Simulation summary

With r2SCAN meta-GGA, we obtain for Al2 P1 Sb1 (110) (I-42d, no. 122) (slab thickness = 8.2 Å) an electron affinity of 4.18 eV. Calculations on K1 O5 Ru1 Sr2 (100) (Immm, no. 71) (slab thickness = 7.7 Å) with r2SCAN meta-GGA (remark: not the ground state) yield an electron affinity of 2.24 eV. Calculations on Cd1 K2 S4 Sn1 (001) (I-42m, no. 121) (slab thickness = 6.7 Å) with TASK yield an electron affinity of 4.64 eV. Calculations on the (010) surface of Al2Si2O7 (P21/c) (9.3 Å film) with r2SCAN meta-GGA yield an electron affinity of 3.26 eV. Calculations on Cd1 Te3 Zn2 (010) (Imm2, no. 44) (slab thickness = 13.2 Å) with DFT-LDA yield an electron affinity of 4.17 eV. Calculations on a freestanding sheet of Ca1 Cl1 O1 (C2/m, no. 12) (layer count 3) with DFT-LDA yield an electron affinity of 4.57 eV. Calculations on I3 In1 Sn1 (0001) (R-3, no. 148) (slab thickness = 7.8 Å) with GGA-PBEsol yield an electron affinity of 2.97 eV. With GGA-PBEsol, we obtain for S substituting for Se in a sheet of SbSeCl (1 in 10) an electron affinity of 4.79 eV.